First-principles data

Compound & Symmetry & Case & Functional & Remark & Formation enthalpy [eV] \\
\hline
Al$_3$Cu$_2$NiZrSc$_2$ & Amm2 & neutral carbon interstitial defect ($\mathrm{C_{i}}$), 36-atom cell, chemical potentials of the pure elements & mBEEF & doubtful: it includes the strain energy of another functional's geometry & 0.2 \\
ordered PbS$_{0.25}$Se$_{0.25}$Te$_{0.5}$ & P2/m & neutral antisite sulfur on the tellurium sublattice ($\mathrm{S_{Te}}$) (site 2 of 2), 32-atom cell, chemical potentials of the pure elements & DFT (LDA) & doubtful: it includes the strain energy of another functional's geometry & -0.3 \\
Y$_8$P$_3$S$_4$ & C2/m & neutral hydrogen interstitial defect ($\mathrm{H_{i}}$), 30-atom cell, chemical potentials of the pure elements & DFT-PBEsol & - & -0.6 \\
Al$_3$Zn$_2$La$_2$ & P2$_1$/m & neutral aluminum vacancy ($\mathrm{V_{Al}}$) (9-fold site), 28-atom cell, chemical potentials of the pure elements & DFT (r2SCAN) & - & 1.5 \\
ScIrCoB2 & I-4m2 & neutral Ir vacancy, 25-atom cell, from the pure elements & MACE-MPA-0 (machine-learned potential) & - & 2.8 \\
Al$_3$In$_3$As$_2$Sb$_4$ & Cm & neutral aluminum vacancy ($\mathrm{V_{Al}}$) (next to 1 As and 3 Sb), 36-atom cell, chemical potentials of the pure elements & vdW-DF2 & doubtful: it includes the strain energy of another functional's geometry & 0.5 \\
NbTi$_2$HfN$_4$ & P4mm & neutral titanium vacancy ($\mathrm{V_{Ti}}$) (site 1 of 2), 32-atom cell, chemical potentials of the pure elements & PET-OMat-S (machine-learned potential) & - & 2.4 \\
GeSi4C5 & C2 & neutral Li interstitial, 40-atom cell, from the pure elements & DFT (r2SCAN) & - & 2.2 \\
Sc7Ga3N2 & Cmmm & neutral Ga vacancy (next to 2 Ga and 10 Sc), 24-atom cell, from the pure elements & optB88-vdW & doubtful: it includes the strain energy of another functional's geometry & 2.9 \\
Y$_2$SSe$_2$ & Immm & neutral antisite sulfur on the selenium sublattice ($\mathrm{S_{Se}}$), 35-atom cell, chemical potentials of the pure elements & PET-MAD-S 1.6 (machine-learned potential) & - & -0.4 \\
ordered HfS$_{0.6}$SeTe$_{0.4}$ & P3m1 & neutral antisite selenium on the sulfur sublattice ($\mathrm{Se_{S}}$) (site 3 of 3), 45-atom cell, chemical potentials of the pure elements & r2SCAN+D3(BJ) & - & 0.4 \\
La$_2$Ca$_3$ & R$\bar{3}$m & neutral calcium self-interstitial ($\mathrm{Ca_{i}}$), 35-site supercell, μ_Ca at the Ca-rich limit & OFR2 & doubtful: it includes the strain energy of another functional's geometry & 1.8 \\
Ba4NiO6 & R-3c & neutral Ni interstitial, 44-atom cell, from the pure elements & r2SCAN+rVV10 & - & 1.2 \\
YNbAsO & P4/nmm & neutral Nb vacancy, 32-atom cell, from the pure elements & DFT-PBEsol & doubtful & 1.6 \\
ZrBi & P213 & neutral Bi vacancy, 32-atom cell, Zr-rich & r2SCAN+D3(BJ)-ATM+SOC & doubtful: it includes the strain energy of another functional's geometry & 1.9 \\
PtSe & P4$_2$/m & neutral platinum vacancy ($\mathrm{V_{Pt}}$) (site 1 of 3), 32-site supercell, μ_Pt at the Pt-rich limit & DFT-PBEsol & - & 1.6 \\